Simulation summary

- Sr$_3$CaPu$_2$N$_6$ in #12: r2SCAN shifted to the HSE06 gap calculated blueshift of the absorption onset from the bandgap 0.00 eV, E$_{onset}$ (direct absorption, α = 10/μm) 1.93 eV, direct optical absorption coefficient α at λ = 589 nm 10 per μm, limiting efficiency of a 0.5-micrometre-thick solar cell based on the direct absorption spectrum 31.0 %